First-principles data

[r2SCAN meta-GGA] Sr5CaAg4Zn2 (C2/m, monoclinic), under 4 GPa (remark: without LO-TO splitting): highest Γ-point phonon frequency = 180 cm-1
[DFT-LDA] full-Heusler MnCo2Al, +1.6% biaxial strain parallel to (001): net magnetic moment μ = 1.01 μB per atom [experiment: unstrained MnCo2Al (L2_1 Heusler, Fm-3m): saturation moment per atom = 1.01 μB]
[HSE06 hybrid DFT] In6GaP4As3 (R3m, rhombohedral): calculated band gap E_g = 0.78 eV
[PET-MAD-S 1.6 (machine-learned potential)] LaRu2SiAs (I4mm), at 2 GPa: V/N = 17.8 Å3/atom
[HSE06 hybrid DFT] sodium metazirconate (C2/c, monoclinic), using the Na2TiO3 cell parameters: calculated band gap E_g = 5.59 eV
[r2SCAN+D3(BJ)] 1T-hafnium disulphide (P-3m1, trigonal), under 1 GPa: a = 3.614 Å, c-axis length = 5.757 Å, D_calc = 6.187 g/cm3, ⟨d_NN⟩ = 2.534 Å, average distance from the S site to its 3 nearest neighbors = 2.534 Å [experiment: HfS2 (P-3m1) at ambient pressure: a = 3.635, c = 5.856 Å, density = 6.18 g/cm³ (pycnometry)]
[PET-OMAD-S (machine-learned potential)] Li2BaP2 (I4/mmm) (remark: without LO-TO splitting): highest Γ-point phonon frequency = 406 cm-1
[GGA-PBEsol] GaAl2P3 (I-4m2, tetragonal), +2.4% [001] uniaxial strain: calculated E_g^dir = 1.801 eV